| compound | space group | method | remark | magnetic moment per atom [μB/atom] |
|---|---|---|---|---|
| BaMgS2 | Cmc21 | r2SCAN+rVV10 | - | 0.0 |
| Cs2TlVO4 | Imm2 | r2SCAN meta-GGA | - | 0.0 |
| TlBaLaCl6 | P-6 | r2SCAN+rVV10 | - | 0.0 |
| Ti2AlB2 | R-3m | r2SCAN+rVV10 | - | 0.0 |
| LuCuCd2Se4 | P3m1 | r2SCAN+rVV10 | - | 0.0 |
| Tl2GeAs2S6 | P-3 | rev-vdW-DF2 | - | 0.0 |
| NaTe2O6 | C2/m | DFT (PBEsol) | - | 0.0 |
| Sc2AsCl2 | P-3m1 | r2SCAN+rVV10 | - | 0.0 |
| Ca3BC2 | P4/mmm | r2SCAN meta-GGA | - | 0.1 |
| KCuO | I4/mmm | r2SCAN meta-GGA | - | 0.0 |
| potassium germanium bromide (KGeBr3) | R-3 | r2SCAN+rVV10 | - | 0.0 |
| La2GeMoO8 | I-4 | r2SCAN meta-GGA | - | 0.0 |
| double perovskite strontium aluminum niobate | - | r2SCAN+rVV10 | - | 0.0 |
| RbCu4PoS2 | P4mm | r2SCAN meta-GGA | - | 0.0 |
| CaCO3 | P1 | r2SCAN meta-GGA | - | 0.0 |
| TlIBrF | P2_1/m | rev-vdW-DF2 | - | 0.0 |
| CsSnIF2 | Cm | r2SCAN meta-GGA | - | 0.0 |
| Sr2TaCu3P4 | P-3m1 | r2SCAN+rVV10 | - | 0.0 |
| BeGeN2 | Cmmm | HSE06 hybrid DFT | - | 0.0 |
| 1T-NbSe2 | P-3m1 | r2SCAN meta-GGA | - | 0.0 |
| beryllium phosphorus nitride (BeP2N4) | Fd-3m | r2SCAN meta-GGA | - | 0.0 |
| Cu2Th5As2O8 | I4/mmm | r2SCAN meta-GGA | - | 0.0 |
| SrSn2Bi2 | R-3m | r2SCAN meta-GGA | - | 0.0 |
| BaSrAs2 | P-62m | r2SCAN+rVV10 | - | 0.0 |
| Na23Ba6B30 | Pmmm | r2SCAN meta-GGA | - | 0.0 |
| ZnPtO3 | R-3 | r2SCAN meta-GGA | - | 0.0 |
| lithium aluminate (LiAlO2) | P4_12_12 | r2SCAN+rVV10 | - | 0.0 |
| K2ZrMoO6 | Fm-3m | r2SCAN meta-GGA | - | 0.0 |
| CaInGa | Pnma | r2SCAN meta-GGA | - | 0.0 |
| SmThN2Br | Cmcm | r2SCAN meta-GGA | 4f moments left out | 0.0 |
| Li4ThGe2 | R-3m | r2SCAN+rVV10 | - | 0.0 |
| ScSiTe | P-3m1 | r2SCAN meta-GGA | - | 0.0 |